Calculated properties

With BEEF-vdW on rescaled rev-vdW-DF2 geometries, we obtain for inward diffusion of O on Mo/Si-terminated MoSi2 (110) (tetragonal) (9.3 O/nm² adlayer (5/cell), weakest-bound atom, subsurface ≤ 2.15 Å deep → 2.15–4.3 Å deep, most stable site of each range, rest on the surface) (remark: not checked against measurements; metastable, as a structure with a displaced host atom lies lower; the saddle leads to a state with a displaced host atom; not the effective barrier, as the route passes a lower minimum that would trap the atom) a saddle-point energy relative to the initial site, ZPE not included of 2.74 eV.
With RPBE on rescaled rev-vdW-DF2 geometries, we obtain for outward hopping of Si atoms at the stepped (321) facet of Mo (θ = 1.8 Si atoms nm⁻², segregation from the preferred site 2.15–4.3 Å deep to the preferred surface site) (remark: not checked against measurements; metastable, as a structure with a displaced host atom lies over 1 eV lower; a whole plane shifted sideways, so it may depend on the slab's size; a lower route may have been missed; the saddle leads to a state with a displaced host atom; not the effective barrier, as the route passes a lower minimum that would trap the atom) a saddle-point energy relative to the initial site, ZPE not included of 0.05 eV.
Calculations on inward migration of N at the Si-terminated t-WSi2(112) surface (1.2 × 10¹⁴ N atoms/cm², migration from the most favorable site no deeper than 2.15 Å to the most favorable one 2.15–4.3 Å deep) with r²SCAN+rVV10 on rescaled rev-vdW-DF2 geometries (remark: not checked against measurements; not the effective barrier, as the route passes a lower minimum that would trap the atom) yield a saddle-point energy relative to the initial site, ZPE not included of 1.28 eV.
With RPBE on rescaled rev-vdW-DF2 geometries, we obtain for inward diffusion of F at the Al-terminated RuAl(100) surface (the most weakly bound atom of an adsorbed layer of 5.6 F atoms/nm² (4 per cell), with the others left on the surface, from its most stable site up to 2.15 Å deep to that 2.15 to 4.3 Å deep) (remark: not checked against measurements; the shallow and deep sites lie at nearly one depth; metastable, as a structure with another adatom moved lies lower; the saddle leads to a state with another adatom moved; not the effective barrier, as the route passes a lower minimum that would trap the atom) a saddle-point energy relative to the initial site, ZPE not included of 0.13 eV.
Calculations on oxygen in-diffusion at Cu(100) (5.1 O/nm² adlayer (3/cell), weakest-bound atom, subsurface ≤ 2.15 Å deep → 2.15–4.3 Å deep, most stable site of each range, rest on the surface) with RPBE on rescaled rev-vdW-DF2 geometries (remark: not checked against measurements; not the effective barrier, as the route passes a lower minimum that would trap the atom) yield a saddle-point energy relative to the initial site, ZPE not included of 0.76 eV.
With RPBE on rescaled rev-vdW-DF2 geometries, we obtain for outward P diffusion at the C49-TiSi2(021) surface with Si termination (axes a < c < b, 1.2 P atoms/nm², from its most stable site 2.37 to 4.73 Å deep to that up to 2.37 Å deep) (remark: not checked against measurements; the real surface would probably be partly covered by its own adatoms; metastable, as a structure with a displaced host atom lies over 1 eV lower; a lower minimum on the inner side makes the barrier from there higher; the saddle leads to a state with a displaced host atom; not the effective barrier, as the route passes a lower minimum that would trap the atom) a saddle-point energy relative to the initial site, ZPE not included of 0.05 eV.